Task: estimate the WC result for the (10-10) surface of Zr3Rh2AuAl3 intermetallic in P-62m (12.5 Å thick film).
Answer: D(E) averaged from about 0.2 eV below to about 0.2 eV above EF 0.651 states/eV per atom

Task: estimate the r²SCAN result for the (11-20) surface of BaPdCuSi in R3m (4.2 Å film).
Answer: D(E) averaged from about 0.2 eV below to about 0.2 eV above EF 0.619 states/eV per atom

Q: What does HSE give for the (110) surface of Ta5W4Pt intermetallic in P4/mmm (9.1 Å thick film)?
A: The D(E) averaged from about 0.2 eV below to about 0.2 eV above EF is 0.531 states/eV per atom.

Q: What does LDA give for RuCuAl3 intermetallic in I4mm?
A: The D(E) averaged from about 0.2 eV below to about 0.2 eV above EF is 0.286 states/eV per atom.

Q: What does r²SCAN give for the (110) surface of NiCu4 in I4/m (7.9 Å film)?
A: The D(E) averaged from about 0.2 eV below to about 0.2 eV above EF is 0.471 states/eV per atom.

Q: What does HSE12s give for the (100) surface of nickel tin arsenide (Ni8SnAs2) in P-1 (8.2 Å thick film)?
A: The D(E) averaged from about 0.2 eV below to about 0.2 eV above EF is 0.417 states/eV per atom.

Task: estimate the GGA-PBEsol result for D1a Ni4W.
Answer: D(E) averaged from about 0.2 eV below to about 0.2 eV above EF 0.928 states/eV per atom

Task: estimate the GGA-PBEsol result for NbRuCo intermetallic in P6_3/mmc.
Answer: D(E) averaged from about 0.2 eV below to about 0.2 eV above EF 0.736 states/eV per atom, G_VRH 109.9 GPa, E_VRH 290.3 GPa, C11 460.5 GPa, C12 193.9 GPa and C13 163.9 GPa

Q: What does rMS-RPBEl give for the (110) surface of Sc2FeAg intermetallic in P4/mmm (8.8 Å thick film) (remark: doubtful)?
A: The D(E) averaged from about 0.2 eV below to about 0.2 eV above EF is 0.877 states/eV per atom.

Task: estimate the GGA-PBEsol result for magnesium hafnium antimonide (MgHfSb) in P4/nmm.
Answer: D(E) averaged from about 0.2 eV below to about 0.2 eV above EF 0.276 states/eV per atom, G_VRH 41.07 GPa, E_VRH 104.9 GPa, C11 120.6 GPa, C12 65.34 GPa and C13 44.13 GPa

Task: estimate the LDA result for the (11-20) surface of ZrTiAs2 in P-3m1 (5.5 Å film).
Answer: D(E) averaged from about 0.2 eV below to about 0.2 eV above EF 0.619 states/eV per atom

Task: estimate the HSE result for hafnium silicide (Hf8Si) in I4/mmm.
Answer: D(E) averaged from about 0.2 eV below to about 0.2 eV above EF 0.739 states/eV per atom

Q: What does r²SCAN give for the (11-20) surface of Y2PTe in R-3m (4.1 Å film) (remark: doubtful)?
A: The D(E) averaged from about 0.2 eV below to about 0.2 eV above EF is 0.827 states/eV per atom.

Q: What does HSE give for the (110) surface of titanium carbide (Ti6C5) in C2/m (4.4 Å thick film)?
A: The D(E) averaged from about 0.2 eV below to about 0.2 eV above EF is 0.539 states/eV per atom.

Q: What does r²SCAN give for the (10-10) surface of Mg2Ni3In intermetallic in P6_3/mmc (8.8 Å thick film)?
A: The D(E) averaged from about 0.2 eV below to about 0.2 eV above EF is 0.608 states/eV per atom.

Q: What does rMS-RPBEl give for the (11-20) surface of BaPdInGa intermetallic in R3m (8.9 Å thick film) (remark: doubtful)?
A: The D(E) averaged from about 0.2 eV below to about 0.2 eV above EF is 0.569 states/eV per atom.